First-principles data

crystal & case & theory & remark & result \\
\hline
H interstitial near the a-SiO$_2$/β-Ga$_2$O$_3$(-201) interface & 1.5 Å into the amorphous SiO2 from interface 2, bonded to 1 O at charge +1, bonded to 1 Ga at charge -1 & HISS & one site in one model; the same calculation in HSE06 missed its lab check & transition level above valence band of β-Ga2O3 (+1/-1) 4.44 eV \\
C on O's site with added H near the interface of amorphous Al2O3 on β-Ga2O3(-201) & 3.4 Å into the β-Ga2O3 from interface 1 & r2SCAN & one site in one model; a metastable level in HSE06; includes a wider rearrangement of the stack; the same calculation in HSE06 missed its lab check & transition level above valence band of β-Ga2O3 (+3/+2) 1.91 eV \\